amorphous SiO2 with 4.1 OH per nm², band of the O-H stretch of weakly hydrogen-bonded OH bonded to Si (one mode per cell), 1.5 nm² cell | HSE06-D3(BJ) (remark: such values missed their lab check in r2SCAN+rVV10; one small patch, and a learned potential made the glass) | harmonic normal-mode frequency: 3822 cm^-1
HfZrO4 (Pc), Y on Zr's site next to interstitial H, polar orthorhombic phase, Hf and Zr in alternate (001) planes, charge -2, C1 symmetry, local vibrational mode: the 3rd highest of 3 | RPBE at r²SCAN's lattice | ω_harm (96-site cell, 1 k-point): 1072 cm^-1